First-principles data

1. orthorhombic Al$_{4}$B$_{3}$P$_{7}$ (space group Imm2, orthorhombic), on the lattice of Al4B3As7: HSE calculated direct band gap 1.869 eV